Calculated properties

With MACE-MPA-0+D3(BJ) (machine-learned potential), we obtain for the BiYO4 (010) surface [No. 15] (16.6 Å thick film) a surface energy of 1.44 J/m2.
With DFT-HSE06, we obtain for a neutral P vacancy (site 1 of 2) in ordered In0.5Ga0.5P0.5As0.5 [No. 3] (relative to the pure elements, supercell of 24 atoms) (remark: doubtful: it includes the strain energy of another functional's geometry) a defect formation energy of 2.82 eV.
Calculations on a neutral N vacancy (site 3 of 3) in Ti8N4O [No. 115] (relative to the pure elements, supercell of 26 atoms) with DFT-HSE06 (remark: doubtful: it includes the strain energy of another functional's geometry) yield a defect formation energy of 3.96 eV.
Calculations on a neutral Sr vacancy (15-fold site) in Au2Ca3Sr4 [No. 12] (27-atom host supercell) with r²SCAN+SOC yield a density of states within about 0.4 eV of the Fermi level of 0.879 states/eV per atom.
With DFT-PBEsol, we obtain for the (100) surface of Ti6C2N [P42/mnm] (9.9 Å film) a density of states within about 0.2 eV of the Fermi level of 0.722 states/eV per atom.
With PBEsol+DMFT, we obtain for SnGaMn [No. 139] a calculated band gap of 0.00 eV.
With PET-OMat-S (machine-learned potential), we obtain for tetragonal WBaO4 a volume of 17.7 Å³/atom.
With DFT-HSE06, we obtain for Sb-site S in HgSbP [No. 156] (1 in every 9 substituted) (remark: doubtful: it includes the strain energy of another functional's geometry) a substitution energy of 1.06 eV.
Calculations on the Sc6GeSe2S3 (010) surface [No. 12] (5.6 Å thick film) with DFT-HSE06 yield a density of states within about 0.2 eV of the Fermi level of 0.310 states/eV per atom.
Calculations on Cu-site Zn in SnCu4Sc [No. 216] (1 in every 16 substituted) with DFT-r2SCAN yield a density of states within about 0.4 eV of the Fermi level of 0.577 states/eV per atom.
With HLE16, we obtain for Mn-site Cu in Mn2GeBr6 [No. 12] (1 in every 8 substituted) a net spin moment of the cell of 35.95 μB and a largest spin moment on one atom of 4.637 μB.
Calculations on a neutral V vacancy in Hf2Nb2VC5 [R-3m] (40-atom cell, from the pure elements) with r²SCAN+SOC (remark: doubtful: it includes the strain energy of another functional's geometry) yield a defect formation energy of 4.88 eV.
With DFT-PBEsol, we obtain for Ba-site Cs in cubic perovskite FeBaO3 (1 in every 8 substituted) a substitution energy of 5.46 eV.
With DFT-PBEsol, we obtain for a (110) film of Pt5Rh4 (~12 Å thick ({100} of the parent cubic lattice), outermost Pt replaced by Ni) a calculated band gap of 0.00 eV.
With DFT-HSE06, we obtain for a neutral I-on-Te antisite in BaTeI [C2/m] (30-atom cell, from the pure elements) (remark: doubtful: it includes the strain energy of another functional's geometry) a defect formation energy of 0.09 eV.
Calculations on a neutral Hf vacancy in NbZr2Hf2S10 [No. 164] (45-atom host supercell) with HSE06+D3(BJ) (remark: doubtful: the cells may differ in a second way, such as a distortion that only some of them made, so their differences needn't come from the stated change) yield a density of states within about 0.4 eV of the Fermi level of 0.051 states/eV per atom.
Calculations on the ordered MoGe0.5Si1.5 (110) surface [No. 99] (9.1 Å thick film) with r²SCAN+rVV10 yield a work function of 4.25 eV.
Calculations on ordered Cd0.8Hg0.2O [No. 87] with OFR2 (remark: doubtful: it includes the strain energy of another functional's geometry) yield an energy of formation of -0.97 eV/atom.
With DFT-HSE06, we obtain for neutral antisite Ir on the Mo sublattice (next to 4 Ir and 10 Mo) in AlPtIr2Mo12 [No. 25] (relative to the pure elements, supercell of 32 atoms) (remark: doubtful: it includes the strain energy of another functional's geometry) a defect formation energy of -0.64 eV.
With DFT-PBEsol, we obtain for Mn-site Fe in Mn2LaSiN [No. 63] (1 in every 12 substituted) (remark: not the ground state) a substitution energy of 0.00 eV.
Calculations on the Ti4CO5 (100) surface [No. 12] (18.3 Å thick film) with OFR2 yield a density of states within about 0.2 eV of the Fermi level of 0.344 states/eV per atom.
Calculations on a neutral Se vacancy (site 4 of 8) in Nb2WMoSe8 [P3m1] (36-atom cell, from the pure elements) with rVV10 yield a defect formation energy of 3.26 eV.
With DFT-HSE06, we obtain for Ru-site Os in half-Heusler RuVSb (1 in every 8 substituted) a substitution energy of 0.44 eV.
With r²SCAN+D3(BJ), we obtain for neutral antisite S on the Sn sublattice (site 1 of 2) in PtSn2TiS8 [No. 10] (24-atom host supercell) a density of states within about 0.4 eV of the Fermi level of 0.158 states/eV per atom.
With N12, we obtain for Pd-site Pt in PdLa2Ge2 [No. 12] (1 in every 6 substituted) (remark: doubtful: it includes the strain energy of another functional's geometry) a substitution energy of -0.36 eV.
Calculations on a neutral Al-on-Sc antisite (site 2 of 2) in YSc3Al2N6 [C2/m] (36-atom cell, from the pure elements) with SCAN+rVV10 (remark: doubtful: it includes the strain energy of another functional's geometry) yield a defect formation energy of 2.12 eV.
With PBEsol+D3(BJ), we obtain for neutral antisite Se on the Te sublattice (site 1 of 2) in ordered In0.75Ga0.25Te0.5Se0.5 [No. 160] (32-atom host supercell) a calculated gap between filled and empty levels of 0.151 eV.
Calculations on W-site Mn in Mo6WNb [No. 123] (1 in every 4 substituted) with DFT-r2SCAN (remark: doubtful) yield a net spin moment of the cell of 2.264 μB.
With DFT-HSE06, we obtain for W4V9 [No. 166] a density of states within about 0.4 eV of the Fermi level of 0.500 states/eV per atom.
Calculations on a neutral Hf vacancy (site 2 of 3) in Hf3ZrTi2N6 [P1] (36-atom cell) with GAM yield a density of states within about 0.4 eV of the Fermi level of 0.326 states/eV per atom.
Calculations on vanadium-site Se in B-V2O5 [No. 15] (1 in every 8 substituted) with DFT-HSE06 yield a calculated widest gap near the Fermi level of 1.094 eV, a calculated gap between filled and empty levels of 1.094 eV, a net spin moment of the cell of 1 μB and a largest spin moment on one atom of 0.150 μB. Experimentally, undoped V2O5 (Pmmn) has a band gap of 2.3 eV.
With PBEsol+DMFT, we obtain for RhTeCl [No. 12] a largest lasting moment of a d shell in the paramagnet of 0.020 μB and a largest instantaneous moment of a d shell of 1.150 μB.